First-principles data

Pt2AuZn8 (space group Immm) by DFT (r2SCAN) -> product of resistivity and electron mean free path along the least favourable axis 17.4 ×10⁻¹⁶ Ω m²